DFT results

formula	symmetry	method	remark	mean electron effective mass [electron masses]
ordered RbAuSe0.75S0.25	Imm2	r²SCAN	-	0.40
Ba2Mg2OP2	I4/mmm	GGA-PBEsol	-	0.15
ScIn2N3	Immm	HSE	-	0.16
PdAs2	C2/c	LDA	doubtful: the gap is so narrow that the bands may be inverted	0.10
ordered Mg0.5Cd0.5Te0.75S0.25	Pm	GGA-PBEsol	-	0.13
bismuth sodium titanate	Imm2	r²SCAN	doubtful	0.94
Ba2Ga4Te5Se3	Pm	r²SCAN	-	0.32
NaNb3O8	C2/c	r²SCAN+D3(BJ)	-	1.48